transition-state theory on r2SCAN+rVV10 run on clean Si(111)-2×2 with adatoms, reaction PH3(g) → PH2* + H* (dissociative adsorption; PH2 goes to the Si rest atom and H to the Si adatom) at an adatom and the nearest rest atom (bare Si and bare Si), 1.54 nm² cell (remark: this method missed its lab check on barriers; the path was followed in a higher electronic state) finished: log10 of the rate of crossing the barrier in s⁻¹ (from the gas at 1 Torr, per free site, 400 °C) = 4.1, log10 of the rate of crossing the barrier in s⁻¹ (from the gas at 1 Torr, per free site, 600 °C) = 3.6, log10 of the rate of crossing the barrier in s⁻¹ (from the gas at 1 Torr, per free site, 800 °C) = 3.3, log10 of the rate of crossing the barrier in s⁻¹ (from the gas at 1 Torr, per free site, 1000 °C) = 3.2
transition-state theory on rev-vdW-DF2//r2SCAN+rVV10 run on H-covered In0.5Ga0.5P(001)-2×2, reaction SiH4(g) + H* → SiH3* + H2(g) (exchange with a surface group; the molecule's H atom bonds to the surface group's H atom, and the rest of the molecule stays on the surface) at a surface P atom, one H on each dimer, 1.28 nm² cell (remark: not checked against measurements; one random arrangement of the alloy) finished: log10 of the rate of crossing the barrier in s⁻¹ (from the gas at 1 Torr, per free site, 400 °C) = -7.9, log10 of the rate of crossing the barrier in s⁻¹ (from the gas at 1 Torr, per free site, 550 °C) = -6.0, log10 of the rate of crossing the barrier in s⁻¹ (from the gas at 1 Torr, per free site, 700 °C) = -4.6, log10 of the rate constant of crossing the barrier in s⁻¹ (from the adsorbed state, 400 °C) = -0.8, log10 of the rate constant of crossing the barrier in s⁻¹ (from the adsorbed state, 550 °C) = 1.3